DFT results

compound & space group & case & method & remark & result \\
\hline
Ir7Ga & Fm-3m & - & r²SCAN & - & shear modulus (Hill average) 193.0 GPa; Young's modulus (Hill average) 487.5 GPa; elastic constant C11 539.1 GPa; elastic constant C12 245.1 GPa; elastic constant C44 231.5 GPa; Poisson's ratio (Hill average) 0.263 \\
Sc$_{3}$Ga$_{2}$Al$_{2}$N$_{7}$ & R3m, rhombohedral & - & HSE06 & - & volume 9.9 Å³ per atom \\
CsTiSe$_{2}$ & C2/c, monoclinic & -2% equibiaxial strain in (100) & PBEsol+DMFT & - & largest lasting moment of a d shell in the paramagnet 0.697 μB; largest instantaneous moment of a d shell 1.571 μB; mass enhancement of the quasiparticles 2.199 \\
TaRuN & P4/nmm, tetragonal & - & OFR2 & - & volume 11.9 Å³ per atom \\
Ir2Rh4Al3Ga3 & Pmmm & +2.4% uniaxial strain along [100], other dimensions held & r²SCAN & doubtful: the average over energy may be far from the value at the Fermi level itself, and can even change the other way & density of states within about 0.4 eV of the Fermi level 0.336 states/eV per atom \\
LiCoFeO$_{3}$ & C2, monoclinic & - & r²SCAN & - & mean distance from the Co site to its 6 nearest neighbours 2.032 Å \\
NpNi$_{2}$Sn$_{2}$ & I4/mmm, tetragonal & - & r²SCAN & - & net magnetic moment 0.00 μB per atom \\
Mg2HgSSe2 & Cmc21 & - & r2SCAN50 & - & calculated band gap 5.02 eV \\
CSe$_{2}$ & Cmce, orthorhombic & - & r2SCAN+rVV10 & - & energy relative to the P42/mnm structure -22.72 meV/atom \\
Mo$_{3}$IrPtAl$_{3}$ & P3, trigonal & P3 chemical order, 58% hetero-pairs & MACE-MPA-0 (machine-learned potential) & - & volume 15.0 Å³ per atom \\
MnIr$_{2}$Al$_{4}$ & R-3m, rhombohedral & - & HSE12s & - & density of states within about 0.2 eV of the Fermi level 0.235 states/eV per atom; spin polarisation near the Fermi level -35.55 %; largest spin moment on one atom 4.245 μB \\
CsPo & Pbam, orthorhombic & +3% equibiaxial strain in (001) & PBEsol & - & calculated band gap 0.58 eV \\
LaFeSnN & P4/nmm, tetragonal & ↑↓↑↓ spin stacking of (001) planes & HSE06 & - & calculated band gap 0.00 eV \\
Ga$_{7}$N$_{2}$P$_{5}$ & I-4m2, tetragonal & - & r²SCAN & - & mean electron effective mass 0.13 electron masses \\
ZrMo$_{2}$O$_{8}$ & P-3m1, trigonal & - & HSE06+D3 & - & calculated smallest direct gap 4.795 eV \\
Mn$_{2}$PtPdNi$_{4}$ & Pmm2, orthorhombic & - & LDA & - & net magnetic moment 1.17 μB per atom \\
Zn4SeSTe2 & Aem2 & - & PBEsol & - & volume 24.1 Å³ per atom \\
CdGaSbS & R3m, rhombohedral & - & SevenNet-l3i5+D3(BJ) (machine-learned potential) & - & shear modulus (Hill average) 15.94 GPa; Young's modulus (Hill average) 42.85 GPa; elastic constant C11 71.46 GPa; elastic constant C12 36.32 GPa; elastic constant C13 31.96 GPa; elastic constant C33 69.08 GPa \\
V$_{3}$PtN & Pm-3m, cubic & - & BEEF-vdW & - & Poisson's ratio (Hill average) 0.287; longitudinal speed of sound in a polycrystal 6.405 km/s; transverse speed of sound in a polycrystal 3.502 km/s; elastic Debye temperature 504.4 K \\
LiN$_{3}$ & R-3m, rhombohedral & - & G0W0+BSE & - & binding energy of the lowest direct exciton 3.259 eV; refractive index at 589 nm with excitons 1.692 \\
Fe$_{2}$CoAlC & P4/mmm, tetragonal & pressurized to 3 GPa & r²SCAN & - & net magnetic moment 1.03 μB per atom \\
HfPtS$_{3}$Te & P3m1, trigonal & - & HSE06 & - & calculated smallest direct gap 1.607 eV \\
Sr$_{2}$MgPd$_{4}$Sb$_{3}$ & P-4m2, tetragonal & - & PET-MAD-S 1.6 (machine-learned potential) & - & shear modulus (Hill average) 24.91 GPa; Young's modulus (Hill average) 67.42 GPa; elastic constant C11 118.0 GPa; elastic constant C12 35.91 GPa; elastic constant C13 68.91 GPa; elastic constant C33 114.7 GPa \\
MnBeSe$_{2}$ & P-4m2, tetragonal & collinear up-up-down state & HSE06 & - & largest spin moment on one atom 4.431 μB; energy relative to the parallel start -73.53 meV per Mn atom \\